- Au at a Σ17(530)[001] STGB of bcc Mo, solute swapped for a Mo atom 0.5 Å from the plane of the boundary, one per 0.87 nm² of boundary area: r²SCAN (remark: this method missed its lab check) E_seg relative to a substitutional site in bulk Mo (negative if bound) -1.16 eV